ordered PbS₀.₈Te₀.₂ [R-3m] by PBE -> lowest optical phonon at the zone centre (negative if imaginary) 19.80 cm⁻¹
Y4Ti3NiO12 [P-1] by PBE (remark: not the ground state; doubtful) -> net moment 0.1 μB per atom
titanium dioxide (TiO₂) [Pnma], Nb_Ti center, 1 of 8 replaced by r2SCAN (remark: doubtful: it includes the strain energy of another functional's geometry) -> substitution energy 1.8 eV
zinc-blende tin carbide(110) slab, slab thickness 8.9 Å, H-passivated by PBEsol -> electron affinity 2.8 eV